Calculated properties

transition-state theory on optB88-vdW//r2SCAN+rVV10 gives the reaction MoO2Cl2 → MoO2Cl* + Cl* at a full inhibitor layer of ethanol (bound by EtOH → C2H5O* + ½ H2; 4.2 per nm²) on bare (111) face of platinum (surface cell area 1.67 nm², p = 10 Pa) (remark: not checked against measurements; from a constrained structure, not a true saddle; the inhibitors move aside, over an unknown barrier; the reference layer relaxed to a lower form; the top may be a constrained point on the way into the layer; with estimated vibrations) a lg(k/s⁻¹) for the reaction starting from the adsorbed state, 400 °C of 6.9.